Relaxed structures from a DFT study of Mo(cyclo[C(CHCH3)CHCHCHCHCH])(PhEt) adsorbed on Mo(110) precovered with 9.1 O per nm²

They can include metastable forms and reference structures, such as a clean host or a free molecule. Learned potentials proposed many of the starting structures, and made any amorphous part.

A slab (C16H19Mo101O16), relaxed in rev-vdW-DF2 with the first 50 atoms held:
152
Lattice="13.6343 0 0 -4.5448 12.8545 0 0 0 27.5" pbc="T T F"
Mo 0 0 6
Mo 2.727 0 6
Mo 5.454 0 6
Mo 8.181 0 6
Mo 10.907 0 6
Mo -0.909 2.571 6
Mo 1.818 2.571 6
Mo 4.545 2.571 6
Mo 7.272 2.571 6
Mo 9.998 2.571 6
Mo -1.818 5.142 6
Mo 0.909 5.142 6
Mo 3.636 5.142 6
Mo 6.363 5.142 6
Mo 9.089 5.142 6
Mo -2.727 7.713 6
Mo 0 7.713 6
Mo 2.727 7.713 6
Mo 5.454 7.713 6
Mo 8.181 7.713 6
Mo -3.636 10.284 6
Mo -0.909 10.284 6
Mo 1.818 10.284 6
Mo 4.545 10.284 6
Mo 7.272 10.284 6
Mo 0.909 1.286 8.226
Mo 3.636 1.286 8.226
Mo 6.363 1.286 8.226
Mo 9.089 1.286 8.226
Mo 11.816 1.286 8.226
Mo 0 3.856 8.226
Mo 2.727 3.856 8.226
Mo 5.454 3.856 8.226
Mo 8.181 3.856 8.226
Mo 10.907 3.856 8.226
Mo -0.909 6.427 8.226
Mo 1.818 6.427 8.226
Mo 4.545 6.427 8.226
Mo 7.272 6.427 8.226
Mo 9.999 6.427 8.226
Mo -1.818 8.998 8.226
Mo 0.909 8.998 8.226
Mo 3.636 8.998 8.226
Mo 6.363 8.998 8.226
Mo 9.089 8.998 8.226
Mo -2.727 11.569 8.226
Mo 0 11.569 8.226
Mo 2.727 11.569 8.226
Mo 5.454 11.569 8.226
Mo 8.181 11.569 8.226
Mo 5.473 0.007 10.425
Mo -0.881 2.579 10.405
Mo 10.009 2.55 10.436
Mo 0.926 5.142 10.45
Mo 3.661 5.102 10.449
Mo 9.078 5.106 10.433
Mo -2.708 7.705 10.418
Mo 2.728 7.687 10.449
Mo 5.462 7.693 10.435
Mo 4.577 10.235 10.436
Mo -0.891 10.308 10.441
Mo 1.845 10.282 10.436
Mo 6.386 12.818 10.447
Mo 2.718 0.01 10.48
Mo 4.58 2.535 10.456
Mo 7.31 2.542 10.476
Mo 1.844 2.558 10.465
Mo 6.387 5.113 10.485
Mo -1.812 5.152 10.487
Mo -0.008 7.707 10.502
Mo 8.203 7.719 10.474
Mo 7.289 10.266 10.487
Mo 9.989 10.278 10.483
Mo 3.675 12.836 10.462
Mo 9.076 12.846 10.461
Mo 11.892 1.353 12.606
Mo 10.994 3.824 12.601
Mo 0.116 3.886 12.63
Mo 9.897 6.223 12.638
Mo 7.281 6.312 12.64
Mo 0.09 11.546 12.609
Mo 2.755 11.484 12.618
Mo 3.754 1.215 12.735
Mo 6.393 1.2 12.742
Mo 9.191 1.182 12.72
Mo 0.991 1.311 12.68
Mo 2.889 3.768 12.692
Mo 5.563 3.753 12.682
Mo 4.585 6.319 12.674
Mo 1.87 6.367 12.665
Mo 3.714 8.881 12.664
Mo 9.27 8.895 12.682
Mo 1.04 8.968 12.676
Mo -1.642 9.198 12.68
Mo 5.487 11.402 12.71
Mo -2.688 11.608 12.651
Mo 6.488 8.857 12.777
Mo 8.317 3.673 12.853
Mo 8.26 11.464 12.862
Mo -1.068 6.577 13.021
O 10.885 7.747 13.538
O 12.288 2.975 13.816
O 0.379 5.546 13.837
O 2.275 0.358 13.866
O 1.439 2.953 13.851
O 3.183 5.386 13.866
O 5.894 5.367 13.87
O 11.231 5.354 13.913
O 8.566 5.504 13.915
O 4.956 7.93 13.866
O 2.285 8.013 13.875
O -0.375 8.221 13.945
O 4.038 10.565 13.854
O 1.347 10.657 13.858
O -1.338 10.793 13.871
O 13.04 0.379 14.01
Mo 11.048 0.052 14.499
C 7.604 0.438 14.798
C 5.084 0.702 14.846
C 6.595 2.689 14.792
C 8.952 1.018 14.897
C 6.436 1.256 14.907
C 9.048 2.484 14.96
C 7.877 3.284 15.05
C 7.351 8.419 14.957
C 6.709 9.691 14.988
H 5.722 3.295 15.075
C 8.78 8.353 15.107
C 8.956 10.794 15.071
C 7.512 10.909 15.079
H 2.959 12.236 15.068
H 0.534 12.483 15.071
H 6.772 7.538 15.242
H 3.691 2.4 15.299
H 9.991 2.912 15.313
H 9.22 7.382 15.343
C 9.557 9.495 15.27
H 5.67 9.739 15.318
H -4.107 11.652 15.437
H 7.921 4.268 15.51
H 9.565 0.459 15.728
C 4.058 1.447 15.717
H -2.247 8.481 15.792
H -2.124 10.248 15.804
H 3.176 0.821 15.881
H 7.136 11.635 15.903
C -2.786 9.406 16.042
H 4.525 1.683 16.689
C -3.11 9.416 17.548
H 9.899 8.555 17.825
H -3.647 10.332 17.838
H -2.18 9.367 18.131
